Computed values

With r²SCAN+rVV10, we obtain for Tl2ZnGeTe4 (space group I-42m) a theoretical energy gap of 0.47 eV. Calculations on C14H22N2Sn (space group Cmcm) with r²SCAN with spin–orbit coupling yield a r2SCAN E_g w/ SOC of 2.02 eV. With r2SCAN, we obtain for La2NiAu3Sn4 (space group P-4m2) a L* of 78, a CIELAB a* (+ red, − green) of 1, a colour coordinate b* of 4 and a C* value in CIELAB color space of 4. With r2SCAN, we obtain for Sn3PS4F3 (space group R3) a P–S nearest-neighbor distance of 2.04 Å and a Sn–F nearest-neighbor distance of 2.09 Å. Calculations on Y4RuIr (space group C2/c) with r2SCAN yield a plasma energy of 2.09 eV, a v_F,rms of 2.71 ×10⁵ m/s, a resistivity–mean free path product (ρλ) of 33.1 ×10⁻¹⁶ Ω m², a minimum plasma frequency of 1.65 eV, a plasma frequency along the direction where it is highest of 2.40 eV and a ρλ along the most favorable axis of 25.7 ×10⁻¹⁶ Ω m². With r²SCAN+rVV10, we obtain for RbY6C2Br12 (space group P-1) a ⟨q_Bader⟩(Rb) of 0.89 e, a ⟨q_Bader⟩(Y) of 1.88 e, a ⟨q_Bader⟩(C) of -1.58 e and a ⟨q_Bader⟩(Br) of -0.75 e. With r²SCAN+rVV10, we obtain for Rb2NaGaSb2 (space group Ibam) an effective electron mass in the c direction of 0.74 m_e, an effective electron mass in the a direction of 0.96 m_e and an electron mass parallel to the b-axis of 1.7 m_e. Calculations on KLi2AgBr4 (space group I-42m) with r²SCAN+rVV10 yield an E(VB) − E(VB−1) of 0.00 eV. With r²SCAN+U, we obtain for UOCl2 (space group Pbam) a VB effective density of states at 300 K of 1.3e+21 per cm³, a spacing between the uppermost valence band and the next one of like spin of 0.00 eV and an energy separation between the spin-up and spin-down valence-band maxima of 1.32 eV. Calculations on Zr2TiC3 (space group P-3m1) with r2SCAN yield a partial DOS of Zr 4d states at E_F per eV and Zr atom of 0.087, a partial DOS of Ti 3d states at E_F per eV and Ti atom of 0.12 and a partial DOS of C 2p states at E_F per eV and C atom of 0.16. Calculations on V5CrGe2 (space group P-4m2) with r2SCAN yield a formation enthalpy of -0.34 eV atom⁻¹. With r2SCAN, we obtain for Ca2In3Ge2 (space group Cmmm) a partial DOS of Ca 3d states at E_F per eV and Ca atom of 0.32, a partial DOS of In 5s states at E_F per eV and In atom of 0.11, a partial DOS of In 5p states at E_F per eV and In atom of 0.36, a partial DOS of Ge 4s states at E_F per eV and Ge atom of 0.057 and a partial DOS of Ge 4p states at E_F per eV and Ge atom of 0.23.